DFT results

Q: What does r²SCAN give for La3 Mg7 Tl4 (space group C2/m)?
A: The average volume per atom is 26.4 Å^3/atom.

Task: estimate the r²SCAN result for O3 Sr1 Zr1 (space group Pnma).
Answer: lattice thermal conductivity along the most conductive direction at 300 K (BTE, r2SCAN) 3.93 W m⁻¹ K⁻¹

Task: estimate the r²SCAN result for Ba1 O3 Zn2 (space group Cmc2_1) (remark: without LO-TO splitting).
Answer: maximum zone-center phonon frequency (no LO-TO splitting) 580 cm⁻¹

Q: What does HSE06 give for Be1 Li2 S4 Si1 (space group Pc) (temperature: 300)?
A: The BTE-predicted c-direction phonon thermal conductivity κph at 300 K in HSE06 is 13.83 W m⁻¹ K⁻¹.